At the r2SCAN+D3(BJ) level, hafnium at the zirconium position (Hf_Zr) in ZrRuRhGa [F-43m] (1 in 8) (remark: doubtful: it includes the strain energy of another functional's geometry) shows a ΔE_sub of -0.17 eV.
According to r2SCAN meta-GGA, SnZnHg2S4 [P-42m] (remark: doubtful: the cell and its end members may not have kept one structure) has an enthalpy of mixing ΔH_mix from the P-43m end members SnHg3S4 and SnZn3S4 of -6.003 meV atom⁻¹.
At the HSE06 hybrid DFT level, the neutral calcium vacancy (V_Ca) in CaRh2GeP [I4mm] (25-atom cell) shows a D(E) averaged from about 0.4 eV below to about 0.4 eV above E_F of 0.305 states/eV per atom.
According to AM05, the (001) surface of TaCu [P4/nmm] (15.1 Å film) (remark: doubtful: it includes the strain energy of another functional's geometry) has a specific surface energy of 3.64 J m-2.
According to vdW-DF, Fe2TlSnO6 [R3] has a D(E) averaged from about 0.4 eV below to about 0.4 eV above E_F of 0.453 states/eV per atom, a spin polarization near E_F of -13.32 % and a maximum local spin moment of 3.726 Bohr magnetons.
At the DFT (PBEsol) level, Pt5NiCu6 [Immm] shows an E_form of -0.09 eV/atom.
At the HSE06 hybrid DFT level, strontium at the yttrium position (Sr_Y) in YAl [Pm-3m] (1 in 16) (remark: doubtful) shows a D(E) averaged from about 0.4 eV below to about 0.4 eV above E_F of 0.315 states/eV per atom.
At the DFT (PBEsol) level, Na substituting for Ni in Ni2SiO4 [Fd-3m] (1 in 16) (remark: doubtful: the moment doesn't fit the electron count, so bands are partly filled on this k-mesh) shows a computed largest spacing between adjacent energy levels near the Fermi level of 0.639 eV and a computed energy of the lowest unoccupied state relative to the highest occupied state of 0.000 eV.